Calculated properties

Calculations on monoclinic lutetium ruthenium iron silicide (Lu2Ru3Fe3Si4) (P2/m, #10) (lattice fixed to that of La2Ru3Fe3Si4) with DFT (PBEsol) yield a mean distance to the nearest neighbour of 2.482 Å and a mean distance from the Lu site to its 20 nearest neighbours of 3.259 Å. Calculations on tetragonal ytterbium hafnium tungsten oxide (YbHfWO6) (P4mm, #99) with DFT (PBEsol) (remark: doubtful) yield a mean distance to the nearest neighbour of 1.980 Å.